Simulation summary

Q: What does r2SCAN on r2SCAN+rVV10 geometries give for a slab model of the tetragonal ZrO2 (101) surface (P42/nmc, free-standing, 6 cation layers) (indexed on a 3.6 × 3.6 × 5.2 Å cell, bare, doped with 2 Y for Zr and 1 O vacancy per 45 Å² cell, dopants in the second cation layer) (remark: not checked against measurements)?
A: The solution energy relative to bixbyite Y2O3 and monoclinic ZrO2 is -0.564 eV per Y and the doping-induced change in the vacuum level difference (dopant-side surface minus opposite surface) is -1.03 eV.

Task: estimate the r2SCAN on r2SCAN+rVV10 geometries result for a free-standing (100) slab of polar orthorhombic (Pca21) Hf0.5Zr0.5O2 with 6 cation layers (polar axis c, Hf and Zr in alternate planes, 1×2 cell, bare, doped with 2 Y for Hf and 1 O vacancy per 51 Å² cell, dopants in the outermost cation layer at the face with the lower vacuum level before doping) (remark: not checked against measurements; the doped film is only metastable).
Answer: solution energy relative to bixbyite Y2O3 and monoclinic HfO2 0.190 eV per Y and vacuum-level offset relative to its undoped value (high-E_vac face minus low-E_vac face, labelled prior to doping) 1.22 eV

Q: What does r2SCAN+rVV10 give for a slab model of the tetragonal HfO2 (101) surface (P42/nmc, free-standing, 6 cation layers) (indexed on a 3.6 × 3.6 × 5.2 Å cell, bare, doped with 1 Y for Hf and 1 interstitial H per 45 Å² cell, dopants in the outermost cation layer) (remark: not checked against measurements; the doped film is only metastable)?
A: The solution energy (taking up bixbyite Y2O3 and H2O and giving off monoclinic HfO2) is -2.067 eV per Y and the doping-induced change in the vacuum level difference (dopant-side surface minus opposite surface) is -1.47 eV.

Q: What does LDA on r2SCAN+rVV10 geometries give for an unsupported (10-10) slab of corundum-type α-Al2O3 (space group R-3c) containing 8 cation layers (indexed on a 4.8 × 4.8 × 13.0 Å cell, 2×1 cell, bare, doped with 1 Y for Al per 123 Å² cell, dopants in the second cation layer) (remark: not checked against measurements)?
A: The solution energy (taking up bixbyite Y2O3 and giving off corundum) is -1.048 eV per Y and the doping-induced change in the vacuum level difference (dopant-side surface minus opposite surface) is 0.09 eV.